First-principles data

formula & symmetry & system & theory & remark & result \\
\hline
(0 0 1)-oriented rutile MnF₂ surface & - & 9.9-Å-thick slab & DFT (PBEsol) & not the ground state & mean distance to the nearest neighbour 2.022 Å; distance between the film's outermost nuclei 8.141 Å; shortest distance between two atoms 1.920 Å \\
Au₂AgLi & F222, orthorhombic & - & DFT-LDA & - & density 13.64 g/cm³; mean distance to the nearest neighbour 2.769 Å; mean distance from Ag to its 12 nearest neighbours 2.798 Å; mean distance from Au to its 12 nearest neighbours 2.798 Å \\
(1 0 0)-oriented ordered Ga₀.₂Al₀.₈As surface & Imm2, orthorhombic & 8.0-Å-thick slab & DFT (PBEsol) & - & electron affinity 4.24 eV \\
PtSn₂S₃Se₃ & Cm, monoclinic & - & HSEsol & - & computed smallest direct gap 1.562 eV \\
half-Heusler YNiBi & F-43m & Pb substituting for Bi, 1 in 8 & TPSS & doubtful: it includes the strain energy of another functional's geometry & substitution energy 0.76 eV \\
(101̄0)-oriented CdCu₂Li surface & P6₃/mmc, hexagonal & 11.0-Å-thick slab & DFT (PBEsol) & - & mean distance to the nearest neighbour 2.472 Å; distance between the film's outermost nuclei 9.600 Å; shortest distance between two atoms 2.381 Å \\
(1 1 0)-oriented CuP₂ surface & P2₁/c, monoclinic & 10.6-Å-thick slab & r2SCAN meta-GGA & - & surface energy 0.82 J/m² \\
HgBa & Pm3̄m, cubic & neutral mercury self-interstitial, 32-atom host supercell, Ba-rich regime & DFT (PBEsol) & - & defect formation energy 2.16 eV \\
GeSc₂Se₂Te₂ & R3m, rhombohedral & neutral antisite selenium on the germanium sublattice, 28 atoms per supercell, pure elements as reference & PET-MAD-S 1.6 (machine-learned potential) & doubtful: it includes the strain energy of another functional's geometry & defect formation energy 0.79 eV \\
(0 1 0)-oriented ordered Sn₀.₅Si₀.₅O₂ surface & Cmmm, orthorhombic & 9.7-Å-thick slab & DFT (PBEsol) & - & surface energy 1.35 J/m² \\
ReCoSi2 & P21 & (001) surface, 9.3 Å film & DFT-LDA & doubtful: it includes the strain energy of another functional's geometry & surface energy 2.98 J/m² \\
(0001)-oriented Zn₃Li surface & P6₃/mmc, hexagonal & 8.6-Å-thick slab & r2SCAN meta-GGA & - & surface energy 0.88 J/m² \\